Calculated properties

[DFT (PBE)] cerium in No. 225, neutral Cᵢ defect, 27-site supercell: density of states within about 0.4 eV of the Fermi level = 2.457 states/eV per atom
[r2SCAN meta-GGA] CaPtGa in Pnma: density of states within about 0.4 eV of the Fermi level = 0.512 states/eV per atom
[DFT (PBEsol)] CsCl-type IrAl, neutral V_{Al} defect, 64-site supercell (remark: doubtful): density of states within about 0.4 eV of the Fermi level = 0.154 states/eV per atom
[vdW-DF-cx] α-SnO in P4/nmm, under +0.5% of biaxial strain in the (001) plane: density of states within about 0.4 eV of the Fermi level = 0.039 states/eV per atom